Simulation summary

[MACE-MPA-0 (machine-learned potential)] NiAg2Zn5 (space group I4/mmm), (100) surface, 8.0 Å film: surface energy = 0.94 J/m2